Calculated properties

compound; symmetry; functional; remark; formation energy per atom [eV per atom]
CuP2VS6; P2/c; BEEF-vdW; "not the ground state; doubtful: it includes the strain energy of another functional's geometry"; -0.41
Pt4TiSSe9; P3m1; HSE; doubtful: it includes the strain energy of another functional's geometry; -0.61
Bi2ZnO6; C2; r²SCAN; doubtful: it includes the strain energy of another functional's geometry; -0.98
Ir2CoGe4; C2/m; MACE-MPA-0 (machine-learned potential); -; -0.22
dicobalt nitride; Pnnm; RPA@PBEsol; doubtful: it includes the strain energy of another functional's geometry; 0.26
AuAg4; I4/m; GGA-PBEsol; -; -0.03
Bi2SnK2Rb2; R-3m; MACE-MPA-0 (machine-learned potential); -; -0.22
SnNiYLi; F-43m; PET-OMat-S (machine-learned potential); -; -0.60
Sn3In3Ni4; P2/c; GGA-PBEsol; -; -0.17
Pt2WTiSi4; P2/m; mBEEF; doubtful: it includes the strain energy of another functional's geometry; -0.40
SrCaSb; I4/mmm; PET-MAD-S 1.6 (machine-learned potential); -; -1.12
CdBAsO5; P3_121; SCAN+rVV10; doubtful: it includes the strain energy of another functional's geometry; -1.81